DFT results

| compound | space group | case | method | remark | result |
|---|---|---|---|---|---|
| w-AlN | - | pair made of B replacing Al and a N interstitial (B_Al–N_i), charge +2, Cs symmetry, atom: the defect's N, with 2 N and 1 B as neighbours | r2SCAN | - | on-site force constant (stiffest axis, with all other atoms held) 61.2 eV/Å²; on-site force constant (middle axis, with all other atoms held) 27.2 eV/Å²; on-site force constant (softest axis, with all other atoms held) 7.19 eV/Å² |
| ZB InP | - | pair made of antisite P on the In sublattice and S replacing P (P_In–S_P), charge +1, C3v symmetry, atom: the defect's S, with 3 In as neighbours | r2SCAN | further local modes may be missing | on-site force constant (stiffest axis, with all other atoms held) 9.50 eV/Å²; on-site force constant (middle axis, with all other atoms held) 9.49 eV/Å²; on-site force constant (softest axis, with all other atoms held) 2.89 eV/Å² |
| α-Al2O3 | - | pair made of C replacing Al and Y replacing Al (C_Al–Y_Al), charge -1, C1 symmetry, atom: the defect's C, with 3 O and 1 Al as neighbours | r2SCAN | the structure may be metastable in r2SCAN | on-site force constant (stiffest axis, with all other atoms held) 36.0 eV/Å²; on-site force constant (middle axis, with all other atoms held) 26.3 eV/Å²; on-site force constant (softest axis, with all other atoms held) 22.0 eV/Å² |
| hexagonal La2O3 | - | pair made of Al replacing La and N replacing O (Al_La–N_O), charge +2, at a 4-fold site of O, C1 symmetry, atom: the defect's N, with 1 O, 1 Al and 2 La as neighbours | r2SCAN | - | on-site force constant (stiffest axis, with all other atoms held) 31.2 eV/Å²; on-site force constant (middle axis, with all other atoms held) 13.7 eV/Å²; on-site force constant (softest axis, with all other atoms held) 3.25 eV/Å² |
| zinc-blende BN | - | pair made of C replacing B and a H interstitial defect (C_B–H_i), charge 0, C3v symmetry, atom: the defect's H, with 1 C and 1 N as neighbours | r2SCAN | - | on-site force constant (stiffest axis, with all other atoms held) 27.6 eV/Å²; on-site force constant (middle axis, with all other atoms held) 8.74 eV/Å²; on-site force constant (softest axis, with all other atoms held) 8.61 eV/Å²; harmonic zero-point energy with H less that with D 103 meV |
| wurtzite GaN | P63mc | Li on Ga's site next to Mn on Ga's site, charge 0, Cs symmetry, atom: the defect's Li, with 4 N as neighbours | r2SCAN | - | on-site force constant (stiffest axis, with all other atoms held) 6.54 eV/Å²; on-site force constant (middle axis, with all other atoms held) 5.99 eV/Å²; on-site force constant (softest axis, with all other atoms held) 3.74 eV/Å² |
| 4H-SiC | - | pair made of B replacing C and Cl replacing C (B_C–Cl_C), 4H polytype, charge -1, C1 symmetry, atom: the defect's B, with 4 Si as neighbours | r2SCAN | - | on-site force constant (stiffest axis, with all other atoms held) 31.3 eV/Å²; on-site force constant (middle axis, with all other atoms held) 27.3 eV/Å²; on-site force constant (softest axis, with all other atoms held) 23.4 eV/Å² |
| HfZrO4 | Pc | La on Zr's site next to N on O's site, polar orthorhombic phase, Hf and Zr in alternate (001) planes, charge +2, at a 3-fold site of O, C1 symmetry, atom: the defect's N, with 2 O, 2 Hf and 1 La as neighbours | r2SCAN | - | on-site force constant (stiffest axis, with all other atoms held) 33.5 eV/Å²; on-site force constant (middle axis, with all other atoms held) 16.7 eV/Å²; on-site force constant (softest axis, with all other atoms held) 15.4 eV/Å² |
| cubic Y2O3 | Ia-3 | N on O's site next to N on O's site, charge +2, C2 symmetry, atom: the other of the defect's two N, with 1 N and 3 Y as neighbours | r2SCAN | - | on-site force constant (stiffest axis, with all other atoms held) 54.5 eV/Å²; on-site force constant (middle axis, with all other atoms held) 7.94 eV/Å²; on-site force constant (softest axis, with all other atoms held) 2.96 eV/Å² |
| zinc-blende GaP | F-43m, No. 216 | pair made of N replacing P and O replacing P (N_P–O_P), charge +1, Cs symmetry, atom: the defect's O, with 3 Ga as neighbours | r2SCAN | - | on-site force constant (stiffest axis, with all other atoms held) 9.68 eV/Å²; on-site force constant (middle axis, with all other atoms held) 9.43 eV/Å²; on-site force constant (softest axis, with all other atoms held) 4.02 eV/Å² |
| diamond-cubic Ge | Fd-3m, No. 227 | pair made of a substitutional N atom and a substitutional N atom (N_Ge–N_Ge), at the measured lattice, charge 0, D3d symmetry, atom: one of the defect's two N, with 3 Ge as neighbours | r2SCAN | a nearby empty level may soften the modes too much; the cell may be too small | on-site force constant (stiffest axis, with all other atoms held) 15.2 eV/Å²; on-site force constant (middle axis, with all other atoms held) 15.1 eV/Å²; on-site force constant (softest axis, with all other atoms held) 3.24 eV/Å² |
| CuAu-I ordered In0.5Ga0.5As | - | pair made of C replacing As and Sn replacing In (C_As–Sn_In), In and Ga in alternate (001) planes (the real alloy is mostly random), charge 0, Cs symmetry, atom: the defect's C, with 2 Ga, 1 Sn and 1 In as neighbours | r2SCAN | - | on-site force constant (stiffest axis, with all other atoms held) 11.4 eV/Å²; on-site force constant (middle axis, with all other atoms held) 11.2 eV/Å²; on-site force constant (softest axis, with all other atoms held) 10.7 eV/Å² |
| diamond (C) | - | pair made of a substitutional Ge atom and a substitutional N atom (Ge_C–N_C), charge 0, Cs symmetry, atom: the defect's N, with 2 C and 1 Ge as neighbours | r2SCAN | - | on-site force constant (stiffest axis, with all other atoms held) 58.0 eV/Å²; on-site force constant (middle axis, with all other atoms held) 49.6 eV/Å²; on-site force constant (softest axis, with all other atoms held) 24.6 eV/Å² |
| cubic Sc2O3 | - | pair made of Al replacing Sc and Zr replacing Sc (Al_Sc–Zr_Sc), charge 0, C1 symmetry, atom: the defect's Al, with 6 O as neighbours | r2SCAN | - | on-site force constant (stiffest axis, with all other atoms held) 17.8 eV/Å²; on-site force constant (middle axis, with all other atoms held) 13.5 eV/Å²; on-site force constant (softest axis, with all other atoms held) 11.2 eV/Å² |
| zircon-type ZrSiO4 | - | pair made of F replacing O and P replacing Si (F_O–P_Si), charge 0, Cs symmetry, atom: the defect's P, with 3 O and 1 Si as neighbours | r2SCAN | - | on-site force constant (stiffest axis, with all other atoms held) 58.3 eV/Å²; on-site force constant (middle axis, with all other atoms held) 38.1 eV/Å²; on-site force constant (softest axis, with all other atoms held) 37.4 eV/Å² |
| monoclinic ZrO2 | - | pair made of Cl replacing O and Si replacing Zr (Cl_O–Si_Zr), charge -1, at a 3-fold site of O, C1 symmetry, atom: the defect's Si, with 3 O as neighbours | r2SCAN | - | on-site force constant (stiffest axis, with all other atoms held) 29.3 eV/Å²; on-site force constant (middle axis, with all other atoms held) 23.5 eV/Å²; on-site force constant (softest axis, with all other atoms held) 18.6 eV/Å² |
| diamond cubic Si | Fd-3m | interstitial Al, charge +2, Td symmetry, atom: the defect's Al, with 10 Si as neighbours | r2SCAN | - | on-site force constant (stiffest axis, with all other atoms held) 7.58 eV/Å²; on-site force constant (middle axis, with all other atoms held) 7.52 eV/Å²; on-site force constant (softest axis, with all other atoms held) 7.48 eV/Å² |
| zinc-blende AlAs | - | pair made of O replacing As and O replacing As (O_As–O_As), charge +2, C2v symmetry, atom: the other of the defect's two O, with 3 Al as neighbours | r2SCAN | further local modes may be missing | on-site force constant (stiffest axis, with all other atoms held) 11.4 eV/Å²; on-site force constant (middle axis, with all other atoms held) 10.0 eV/Å²; on-site force constant (softest axis, with all other atoms held) 6.14 eV/Å² |
| rhombohedral LaAlO3 | R-3c | F on O's site next to interstitial H, charge 0, C1 symmetry, atom: the defect's F, with 1 Al, 1 H and 2 La as neighbours | r2SCAN | - | on-site force constant (stiffest axis, with all other atoms held) 13.8 eV/Å²; on-site force constant (middle axis, with all other atoms held) 11.3 eV/Å²; on-site force constant (softest axis, with all other atoms held) 7.27 eV/Å² |
| wurtzite ZnO | P63mc, No. 186 | pair made of Cu replacing Zn and Si replacing Zn (Cu_Zn–Si_Zn), charge +2, C1 symmetry, atom: the defect's Si, with 4 O as neighbours | r2SCAN | - | on-site force constant (stiffest axis, with all other atoms held) 42.9 eV/Å²; on-site force constant (middle axis, with all other atoms held) 37.8 eV/Å²; on-site force constant (softest axis, with all other atoms held) 37.1 eV/Å² |
| 2H-WSe2 | - | pair made of Cl replacing Se and O replacing Se (Cl_Se–O_Se), 2H polytype, at the measured lattice, charge 0, Cs symmetry, atom: the defect's O, with 3 W as neighbours | r2SCAN | - | on-site force constant (stiffest axis, with all other atoms held) 14.7 eV/Å²; on-site force constant (middle axis, with all other atoms held) 14.3 eV/Å²; on-site force constant (softest axis, with all other atoms held) 13.5 eV/Å² |